Computed values

- Ni2MnTe6 [C2/m]: r2SCAN+rVV10 mean atoms-in-molecules (AIM) basin volume for Ni 12.2 Å³, mean atoms-in-molecules (AIM) basin volume for Mn 12.2 Å³, mean atoms-in-molecules (AIM) basin volume for Te 31.2 Å³
- CsLiThS3 [Cmcm]: r2SCAN+rVV10 mean atoms-in-molecules (AIM) basin volume for Cs 37.7 Å³, mean atoms-in-molecules (AIM) basin volume for Li 3.5 Å³, mean atoms-in-molecules (AIM) basin volume for Th 21.0 Å³, mean atoms-in-molecules (AIM) basin volume for S 35.5 Å³
- Ba9Zn4N [I4/m]: r²SCAN mean atoms-in-molecules (AIM) basin volume for Ba 36.6 Å³, mean atoms-in-molecules (AIM) basin volume for Zn 49.4 Å³, mean atoms-in-molecules (AIM) basin volume for N 19.6 Å³
- Y2FeIrAl4 [Amm2]: r²SCAN mean atoms-in-molecules (AIM) basin volume for Y 16.0 Å³, mean atoms-in-molecules (AIM) basin volume for Fe 26.5 Å³, mean atoms-in-molecules (AIM) basin volume for Ir 36.7 Å³, mean atoms-in-molecules (AIM) basin volume for Al 13.7 Å³
- Na2CeSnI8 [P2/m]: r2SCAN+rVV10 mean atoms-in-molecules (AIM) basin volume for Na 10.0 Å³, mean atoms-in-molecules (AIM) basin volume for Ce 21.7 Å³, mean atoms-in-molecules (AIM) basin volume for Sn 22.8 Å³, mean atoms-in-molecules (AIM) basin volume for I 52.1 Å³
- AlNbVO6 [P42nm]: r2SCAN+U mean atoms-in-molecules (AIM) basin volume for Al 3.2 Å³, mean atoms-in-molecules (AIM) basin volume for Nb 8.8 Å³, mean atoms-in-molecules (AIM) basin volume for V 6.9 Å³, mean atoms-in-molecules (AIM) basin volume for O 12.0 Å³
- TiNi6Ga [P4/mmm]: r²SCAN mean atoms-in-molecules (AIM) basin volume for Ti 8.8 Å³, mean atoms-in-molecules (AIM) basin volume for Ni 11.6 Å³, mean atoms-in-molecules (AIM) basin volume for Ga 11.0 Å³
- TlHgSbS3 [P21/m]: r2SCAN+rVV10 mean atoms-in-molecules (AIM) basin volume for Tl 28.3 Å³, mean atoms-in-molecules (AIM) basin volume for Hg 27.2 Å³, mean atoms-in-molecules (AIM) basin volume for Sb 22.9 Å³, mean atoms-in-molecules (AIM) basin volume for S 25.9 Å³
- La3Pt2Si4 [C2/m]: r²SCAN mean atoms-in-molecules (AIM) basin volume for La 21.8 Å³, mean atoms-in-molecules (AIM) basin volume for Pt 27.5 Å³, mean atoms-in-molecules (AIM) basin volume for Si 20.1 Å³
- Na2RhH2F8 [C2/m]: r²SCAN mean atoms-in-molecules (AIM) basin volume for Na 8.1 Å³, mean atoms-in-molecules (AIM) basin volume for Rh 10.6 Å³, mean atoms-in-molecules (AIM) basin volume for H 0.9 Å³, mean atoms-in-molecules (AIM) basin volume for F 14.7 Å³
- C15H20BrNO3 [P21]: r2SCAN+rVV10 mean atoms-in-molecules (AIM) basin volume for C 8.8 Å³, mean atoms-in-molecules (AIM) basin volume for H 6.5 Å³, mean atoms-in-molecules (AIM) basin volume for O 16.0 Å³, mean atoms-in-molecules (AIM) basin volume for N 11.2 Å³, mean atoms-in-molecules (AIM) basin volume for Br 37.2 Å³
- C16H15NO8 [P-1]: r2SCAN+rVV10 mean atoms-in-molecules (AIM) basin volume for C 8.9 Å³, mean atoms-in-molecules (AIM) basin volume for H 4.4 Å³, mean atoms-in-molecules (AIM) basin volume for O 15.9 Å³, mean atoms-in-molecules (AIM) basin volume for N 14.1 Å³
- Na2TlScI6 [R3]: r2SCAN+rVV10 mean atoms-in-molecules (AIM) basin volume for Na 10.1 Å³, mean atoms-in-molecules (AIM) basin volume for Tl 33.1 Å³, mean atoms-in-molecules (AIM) basin volume for Sc 11.5 Å³, mean atoms-in-molecules (AIM) basin volume for I 52.4 Å³
- PmZn3P3 [P63/mmc]: r²SCAN mean atoms-in-molecules (AIM) basin volume for Pm 18.4 Å³, mean atoms-in-molecules (AIM) basin volume for Zn 14.5 Å³, mean atoms-in-molecules (AIM) basin volume for P 25.7 Å³
- Sc2V3Ge4 [Pnma]: r²SCAN mean atoms-in-molecules (AIM) basin volume for Sc 11.1 Å³, mean atoms-in-molecules (AIM) basin volume for V 11.7 Å³, mean atoms-in-molecules (AIM) basin volume for Ge 21.7 Å³
- LiNpVO6 [P-1]: r2SCAN+U mean atoms-in-molecules (AIM) basin volume for Li 3.4 Å³, mean atoms-in-molecules (AIM) basin volume for Np 14.9 Å³, mean atoms-in-molecules (AIM) basin volume for V 7.5 Å³, mean atoms-in-molecules (AIM) basin volume for O 17.0 Å³
- Ce2Ni3BeSi4 [P-4m2]: r²SCAN mean atoms-in-molecules (AIM) basin volume for Ce 18.5 Å³, mean atoms-in-molecules (AIM) basin volume for Ni 14.4 Å³, mean atoms-in-molecules (AIM) basin volume for Be 3.4 Å³, mean atoms-in-molecules (AIM) basin volume for Si 16.7 Å³
- Y5P4Se [C2/m]: r²SCAN mean atoms-in-molecules (AIM) basin volume for Y 15.2 Å³, mean atoms-in-molecules (AIM) basin volume for P 31.0 Å³, mean atoms-in-molecules (AIM) basin volume for Se 31.4 Å³
- ZrPd5Ga2 [I4/mmm]: r²SCAN mean atoms-in-molecules (AIM) basin volume for Zr 12.8 Å³, mean atoms-in-molecules (AIM) basin volume for Pd 17.0 Å³, mean atoms-in-molecules (AIM) basin volume for Ga 11.8 Å³
- KCd(OCN)3 [Pnma]: r²SCAN mean atoms-in-molecules (AIM) basin volume for K 19.2 Å³, mean atoms-in-molecules (AIM) basin volume for Cd 15.1 Å³, mean atoms-in-molecules (AIM) basin volume for C 6.4 Å³, mean atoms-in-molecules (AIM) basin volume for O 19.5 Å³, mean atoms-in-molecules (AIM) basin volume for N 17.8 Å³
- Cu4Au4Sn [I4/m]: r²SCAN mean atoms-in-molecules (AIM) basin volume for Cu 11.6 Å³, mean atoms-in-molecules (AIM) basin volume for Au 19.3 Å³, mean atoms-in-molecules (AIM) basin volume for Sn 18.5 Å³
- Y5Co2Cu [I4/mcm]: r²SCAN mean atoms-in-molecules (AIM) basin volume for Y 19.7 Å³, mean atoms-in-molecules (AIM) basin volume for Co 26.8 Å³, mean atoms-in-molecules (AIM) basin volume for Cu 36.0 Å³
- Chevrel-phase Mo3Te4: r²SCAN mean atoms-in-molecules (AIM) basin volume for Mo 15.3 Å³, mean atoms-in-molecules (AIM) basin volume for Te 34.8 Å³
- VNi15Ge4 [P4/mmm]: r²SCAN mean atoms-in-molecules (AIM) basin volume for V 9.0 Å³, mean atoms-in-molecules (AIM) basin volume for Ni 10.8 Å³, mean atoms-in-molecules (AIM) basin volume for Ge 12.4 Å³
- LiN3·H2O [P63/mcm]: r²SCAN mean atoms-in-molecules (AIM) basin volume for Li 3.2 Å³, mean atoms-in-molecules (AIM) basin volume for O 17.8 Å³, mean atoms-in-molecules (AIM) basin volume for N 13.9 Å³, mean atoms-in-molecules (AIM) basin volume for H 2.1 Å³
- ScPtIn5 [P4/mmm]: r²SCAN mean atoms-in-molecules (AIM) basin volume for Sc 13.2 Å³, mean atoms-in-molecules (AIM) basin volume for Pt 24.7 Å³, mean atoms-in-molecules (AIM) basin volume for In 23.7 Å³
- UNiC2 [P4/nmm]: r²SCAN mean atoms-in-molecules (AIM) basin volume for U 16.5 Å³, mean atoms-in-molecules (AIM) basin volume for Ni 9.8 Å³, mean atoms-in-molecules (AIM) basin volume for C 9.4 Å³
- Zr4NiBi2 [I4/mcm]: r²SCAN mean atoms-in-molecules (AIM) basin volume for Zr 17.5 Å³, mean atoms-in-molecules (AIM) basin volume for Ni 18.4 Å³, mean atoms-in-molecules (AIM) basin volume for Bi 36.6 Å³
- Ba8Au4Zn [C2/m]: r²SCAN mean atoms-in-molecules (AIM) basin volume for Ba 39.8 Å³, mean atoms-in-molecules (AIM) basin volume for Au 43.3 Å³, mean atoms-in-molecules (AIM) basin volume for Zn 58.1 Å³
- Na3Gd(PO4)2 [P-1]: r²SCAN mean atoms-in-molecules (AIM) basin volume for Na 8.4 Å³, mean atoms-in-molecules (AIM) basin volume for Gd 14.1 Å³, mean atoms-in-molecules (AIM) basin volume for P 2.8 Å³, mean atoms-in-molecules (AIM) basin volume for O 15.5 Å³
- Sc4NiRh2Ga [R-3m]: r²SCAN mean atoms-in-molecules (AIM) basin volume for Sc 10.7 Å³, mean atoms-in-molecules (AIM) basin volume for Ni 19.6 Å³, mean atoms-in-molecules (AIM) basin volume for Rh 25.6 Å³, mean atoms-in-molecules (AIM) basin volume for Ga 21.8 Å³
- Sc3ZnIn2 [P4/mmm]: r²SCAN mean atoms-in-molecules (AIM) basin volume for Sc 13.2 Å³, mean atoms-in-molecules (AIM) basin volume for Zn 24.5 Å³, mean atoms-in-molecules (AIM) basin volume for In 30.9 Å³